We ran LAK + Landauer transport on the silicon-containing Σ = 3 (111)[1-10] symmetrical tilt (coherent twin) boundary in face-centred cubic Ir (solute in place of Ir, solute density per area 5.21 nm⁻²) (remark: the same calculation in r2SCAN missed its lab check on pure metals' clean boundaries; may not be converged) and found that its specific resistance added to the clean boundary's is 0.414 fΩ m², its specific resistance is 0.513 fΩ m², its mean electron reflection probability is 48.8 % and its Landauer conductance per area is 0.9501 ×10¹⁵ S/m². We ran PBEsol + Landauer transport on P substituting for Al at the Σ5 (310)[001] symmetric tilt grain boundary in L12 Al3Sc (solute coverage of 1.89 nm⁻²) (remark: the same calculation in r2SCAN missed its lab check on pure metals' clean boundaries; may not be converged) and found that its specific resistance added to the clean boundary's is 0.33 fΩ m², its specific resistance is 2.09 fΩ m², its mean electron reflection probability is 54.8 % and its Landauer conductance per area is 0.2626 ×10¹⁵ S/m². We ran r²SCAN + Landauer transport on the hcp-Ru asymmetric 70° (10 -6 -4 1)/(8 -6 -2 -9) grain boundary with O impurities (lowest-energy solute arrangement identified, 7.94 per nm²) (remark: this method missed its lab check on pure metals' clean boundaries; the solute changed the boundary's structure) and found that its specific resistance added to the clean boundary's is 0.185 fΩ m², its specific resistance is 0.944 fΩ m², its mean electron reflection probability (incident from the (10 -6 -4 1) grain) is 57.3 %, its mean electron reflection probability (incident from the (8 -6 -2 -9) grain) is 62.4 % and its Landauer conductance per area is 0.6337 ×10¹⁵ S/m². We ran LAK + Landauer transport on W-decorated Σ11 (113)[1-10] STGB of FCC Cu (solute in place of Cu, solute density per area 3.14 nm⁻²) (remark: the same calculation in r2SCAN missed its lab check on pure metals' clean boundaries; may not be converged) and found that its specific resistance added to the clean boundary's is 1.02 fΩ m², its specific resistance is 1.09 fΩ m², its mean electron reflection probability is 55.1 % and its Landauer conductance per area is 0.5075 ×10¹⁵ S/m².